Computed values

| compound | system | functional | remark | net charge on the attacked Ti by Bader partitioning [e] | net atomic charge of the leaving O from Bader analysis [e] | QTAIM charge of the molecule's S atom [e] | net Bader charge on the transferring H [e] |
|---|---|---|---|---|---|---|---|
| amorphous TiO2 | reaction Ti-O + H2S → Ti-SH + H-O of one molecule with one Ti-O bond, at one 2.17 Å bond picked as typical, with the attacked Ti bonded to 6 O, and the leaving O to 3 Ti at angles of 102° and 112° to the bond, in the product | r²SCAN+rVV10 | a learned potential made the glass; other bonds change too; the attacked bond doesn't fully break | 2.29 | -1.32 | -0.49 | 0.64 |